First-principles data

MnAgAl2 (P4/mmm) by DFT-LDA (remark: doubtful: it includes the strain energy of another functional's geometry) -> formation energy -0.1 eV per atom